* fcc Co, spin polarization neglected: r2SCAN (remark: doubtful: it includes the strain energy of another functional's geometry) relative energy (reference: run with ferromagnetic initial moments) 480.0 meV per Co atom
* Na₇LiB₄O₁₀ (P1), +1% (001) biaxial strain: PBE unit-cell parameter a 6.502 Å, unit-cell edge length b 6.589 Å, unit-cell parameter c 6.653 Å, D_calc 2.395 g cm⁻³, ⟨dNN⟩ 1.710 Å, shortest Li–neighbor distance in the first coordination shell 2.021 Å
* Co₃Ni₄Ge₄ (cobalt nickel germanide) (P3m1), -0.5% (112̄0) biaxial strain: PBEsol density of states within about 0.4 eV of the Fermi energy 0.832 states/eV per atom, E_strained − E_unstrained 0.524 meV/atom, average in-plane normal stress (+ tensile, − compressive) -1.426 GPa
* Cd₃ZnS₂Se₂ (R3m), +3% (112̄0) biaxial strain: Stillinger-Weber (force field) mean atomic volume 25.7 A^3/atom